Simulation summary

When Tl2Mn2ZrS4 in C2/m is calculated with HSE06, the computed band gap is 0.00 eV. We ran r2SCAN+U on Ni2ScSbO6 in #146 and found that its effective density of valence states at 300 K is 1.5e+21 per cm³, its distance to the next valence band of its spin is 0.00 eV and its distance to the valence top of the other spin is 0.06 eV. When TlCuHfSeS2 in Cmcm is calculated with r2SCAN, the electrons per atom (filled shells, Tl 6s) is 1.9, the band centre from the valence band top (filled shells, Tl 6s) is -5.19 eV, the electrons per atom (filled shells, Tl 6p) is 0.9, the electrons per atom (filled shells, Cu 3d) is 9.7, the band centre from the valence band top (filled shells, Cu 3d) is -2.61 eV and the electrons per atom (filled shells, Hf 5d) is 2.7. When Sr2PtCu2 in #71 is calculated with r2SCAN, the states at Fermi level with spin-orbit coupling is 0.49 per eV per atom. When lanthanum oxysulfide in #194 is calculated with r2SCAN, the mean Bader charge (La) is 2.05 e, the mean Bader charge (O) is -1.37 e and the mean Bader charge (S) is -1.36 e. We ran r2SCAN on La2RuRh3Ge4 in #115 and found that its resistivity times mean free path along worst axis is 25.0 ×10⁻¹⁶ Ω m². We ran r2SCAN+U+rVV10 on NaLiFeCl5 in #15 and found that its nearest neighbours (Fe–Cl) is 2.21 Å, its nearest neighbours (Li–Cl) is 2.32 Å and its nearest neighbours (Na–Cl) is 2.65 Å. When ordered Ba0.5Ca0.5Pd5 in #47 is calculated with r2SCAN, the formation energy is -0.36 eV per atom.